{"compound": "PdBa2O3", "space_group": "Immm, orthorhombic", "system": "(001) surface, 19.8-Å-thick slab", "method": "PBEsol", "E_surf [J m-2]": 0.47}
{"compound": "FeLiCs2Cl6", "space_group": "Fm-3m, cubic", "system": "(110) surface, 14.1-Å-thick slab", "method": "HSE06", "remark": "not the ground state", "E_surf [J m-2]": 0.14}
{"compound": "AlZn2Cu5", "space_group": "I4/mmm, tetragonal", "system": "(100) surface, 5.6-Å-thick slab", "method": "PET-MAD-S 1.6 (machine-learned potential)", "E_surf [J m-2]": 1.61}
{"compound": "Ni3Co4", "space_group": "P63/m, hexagonal", "system": "(0001) surface, 7.9-Å-thick slab", "method": "HSE06", "remark": "doubtful: it includes the strain energy of another functional's geometry", "E_surf [J m-2]": 1.55}